Simulation summary

crystal & space group & theory & formation enthalpy [eV per atom] \\
\hline
ZrAcO2N & Pnma & r2SCAN+rVV10 & -3.1 \\
Rh3ThB & P-6m2 & r2SCAN meta-GGA & -0.7 \\
Sn3F8 (tritin octafluoride) & P2_1/c & r2SCAN+rVV10 & -2.6 \\
KF3 & I4/mcm & r2SCAN+rVV10 & -1.6 \\
TiAlKO4 & P6_3 & r2SCAN meta-GGA & -3.1 \\
Bi2Po2Te & P-3m1 & r2SCAN+D4 & -0.2 \\
RhSbSe & P2_13 & r2SCAN+rVV10 & -0.7 \\
SnRh2Sc & Fm-3m & DFT (PBE) & -0.9 \\
Te2ICl & C2/m & HSE06+D3 & -0.2 \\
Ni6Co6BaB6 & R-3m & r2SCAN meta-GGA & -0.2 \\
Sr7H12Br2 & P-6 & r2SCAN meta-GGA & -0.9 \\
OsRuB2 & P-6m2 & r2SCAN meta-GGA & -0.3 \\
Al4CuAs3Se2 & I-4m2 & r2SCAN meta-GGA & -0.7 \\
LiAuI2 & F222 & r2SCAN+rVV10 & -0.7 \\
MgCaLi2Cl6 & C2/m & r2SCAN meta-GGA & -2.3 \\
CdCu2Pd & P4/mmm & r2SCAN meta-GGA & -0.1 \\